DFT results

beta-HfNi3 [#194] was studied in r2SCAN, where its nearest-neighbour spacing d(Ni–Ni) equals 2.43 Å and its first-neighbor distance r(Hf–Ni) equals 2.62 Å.

C16H14Cl2Mo2N6O5 [#2] was studied in r2SCAN+rVV10, where its first-neighbor distance r(N–H) equals 1.03 Å, its first-neighbor distance r(C–H) equals 1.08 Å, its nearest-neighbour spacing d(N–N) equals 1.33 Å, its first-neighbor distance r(C–N) equals 1.34 Å, its first-neighbor distance r(Mo–O) equals 1.70 Å and its first-neighbor distance r(Mo–Cl) equals 2.42 Å.

Zr4FeCo3 [#139] was studied in r2SCAN, where its first-neighbor distance r(Zr–Co) equals 2.77 Å and its first-neighbor distance r(Zr–Fe) equals 2.77 Å.

Within r2SCAN, Ba2Ca3Ag4 [#14] is found to have a nearest-neighbour spacing d(Ag–Ag) of 2.90 Å, a first-neighbor distance r(Ca–Ag) of 3.17 Å and a first-neighbor distance r(Ba–Ag) of 3.49 Å.

NaSr2SbO [#123] was studied in r2SCAN+rVV10, where its first-neighbor distance r(Na–O) equals 2.37 Å, its first-neighbor distance r(Sr–O) equals 2.53 Å and its first-neighbor distance r(Sr–Sb) equals 3.47 Å.

La3Cu2Au3 [#63] was studied in r2SCAN, where its first-neighbor distance r(Cu–Au) equals 2.60 Å, its first-neighbor distance r(La–Cu) equals 3.11 Å and its first-neighbor distance r(La–Au) equals 3.13 Å.

Within r2SCAN, LaCu2Zn2 [#139] is found to have a nearest-neighbour spacing d(Cu–Cu) of 2.50 Å, a first-neighbor distance r(Cu–Zn) of 2.51 Å and a first-neighbor distance r(La–Cu) of 3.15 Å.

CaFe3Si2O8(OH) [#62] was studied in r2SCAN+U, where its first-neighbor distance r(H–O) equals 0.98 Å, its first-neighbor distance r(Si–O) equals 1.60 Å, its first-neighbor distance r(Fe–O) equals 1.96 Å and its first-neighbor distance r(Ca–O) equals 2.30 Å.

Within r2SCAN, HfIrPt [Cmcm] is found to have a first-neighbor distance r(Hf–Pt) of 2.75 Å and a first-neighbor distance r(Hf–Ir) of 2.78 Å.

MgAg2Zn6 [#71] was studied in r2SCAN, where its nearest-neighbour spacing d(Zn–Zn) equals 2.54 Å, its first-neighbor distance r(Ag–Zn) equals 2.69 Å and its first-neighbor distance r(Mg–Zn) equals 2.83 Å.

Ba3Mg3Ag2 [#62] was studied in r2SCAN, where its first-neighbor distance r(Mg–Ag) equals 2.87 Å, its first-neighbor distance r(Ba–Mg) equals 3.45 Å and its first-neighbor distance r(Ba–Ag) equals 3.49 Å.

Within r2SCAN, Co3Ni2Rh2 [#12] is found to have a nearest-neighbour spacing d(Ni–Ni) of 2.51 Å and a first-neighbor distance r(Co–Rh) of 2.52 Å.

Zr2Fe2Ir2GaAl [#115] was studied in r2SCAN, where its first-neighbor distance r(Ir–Al) equals 2.69 Å, its first-neighbor distance r(Zr–Ir) equals 2.69 Å, its first-neighbor distance r(Zr–Fe) equals 2.71 Å and its first-neighbor distance r(Fe–Ga) equals 2.72 Å.

Li2ThSnSe4 [#10] was studied in r2SCAN+rVV10, where its first-neighbor distance r(Li–Se) equals 2.83 Å, its first-neighbor distance r(Th–Se) equals 2.87 Å and its first-neighbor distance r(Sn–Se) equals 2.97 Å.

Within r2SCAN+rVV10, Cs2PaPuS4 [#10] is found to have a first-neighbor distance r(Pa–S) of 2.74 Å, a first-neighbor distance r(Pu–S) of 2.84 Å and a first-neighbor distance r(Cs–S) of 3.43 Å.

NaAcTc2O8 [#82] was studied in r2SCAN, where its first-neighbor distance r(Tc–O) equals 1.77 Å, its first-neighbor distance r(Ac–O) equals 2.57 Å and its first-neighbor distance r(Na–O) equals 2.58 Å.

RbNdGeS4 [#11] was studied in r2SCAN+rVV10, where its first-neighbor distance r(Ge–S) equals 2.18 Å, its first-neighbor distance r(Nd–S) equals 2.87 Å and its first-neighbor distance r(Rb–S) equals 3.29 Å.

Within r2SCAN, Cs4PoO5 [#79] is found to have a first-neighbor distance r(Po–O) of 1.97 Å and a first-neighbor distance r(Cs–O) of 2.96 Å.

C12H16BrFN2Pd [#2] was studied in r2SCAN+rVV10, where its first-neighbor distance r(H–Br) equals 2.44 Å.

Within r2SCAN+rVV10, TlScIn2Cl6 [#148] is found to have a first-neighbor distance r(Sc–Cl) of 2.48 Å, a first-neighbor distance r(In–Cl) of 3.05 Å and a first-neighbor distance r(Tl–Cl) of 3.14 Å.

SrIn2Ga [P4/nmm] was studied in r2SCAN, where its first-neighbor distance r(In–Ga) equals 2.85 Å and its first-neighbor distance r(Sr–In) equals 3.23 Å.

La3AuO [Cmcm] was studied in r2SCAN+rVV10, where its first-neighbor distance r(La–O) equals 2.60 Å and its first-neighbor distance r(La–Au) equals 3.13 Å.

Li2Fe2Si4O11 [P-1] was studied in r2SCAN+U, where its first-neighbor distance r(Si–O) equals 1.59 Å, its first-neighbor distance r(Li–O) equals 1.95 Å and its first-neighbor distance r(Fe–O) equals 2.00 Å.

Within r2SCAN, Zr6N [#162] is found to have a first-neighbor distance r(Zr–N) of 2.26 Å.

La3Zn2Si4 [#12] was studied in r2SCAN, where its nearest-neighbour spacing d(Si–Si) equals 2.38 Å, its first-neighbor distance r(Zn–Si) equals 2.39 Å and its first-neighbor distance r(La–Si) equals 3.21 Å.

Within r2SCAN, Cs2PdNp3O12 [#166] is found to have a first-neighbor distance r(Np–O) of 1.98 Å, a first-neighbor distance r(Pd–O) of 1.98 Å and a first-neighbor distance r(Cs–O) of 3.31 Å.

Ce4B4At5 [C2/m] was studied in r2SCAN+rVV10, where its nearest-neighbour spacing d(B–B) equals 1.60 Å, its first-neighbor distance r(Ce–B) equals 2.63 Å and its first-neighbor distance r(Ce–At) equals 3.31 Å.

Within r2SCAN, MgNiAl2 [#62] is found to have a first-neighbor distance r(Ni–Al) of 2.42 Å and a first-neighbor distance r(Mg–Ni) of 2.61 Å.

Sc2ZrAu2 [#127] was studied in r2SCAN, where its first-neighbor distance r(Sc–Au) equals 2.80 Å and its first-neighbor distance r(Zr–Au) equals 3.04 Å.

Within r2SCAN, La6Zn5Si [#65] is found to have a first-neighbor distance r(La–Zn) of 3.15 Å and a first-neighbor distance r(La–Si) of 3.18 Å.

Os2As3P [#6] was studied in r2SCAN, where its first-neighbor distance r(Os–P) equals 2.35 Å, its first-neighbor distance r(As–P) equals 2.43 Å, its nearest-neighbour spacing d(As–As) equals 2.44 Å and its first-neighbor distance r(Os–As) equals 2.44 Å.

BaZnBe2F8 [#12] was studied in r2SCAN, where its first-neighbor distance r(Be–F) equals 1.51 Å, its first-neighbor distance r(Zn–F) equals 1.94 Å and its first-neighbor distance r(Ba–F) equals 2.66 Å.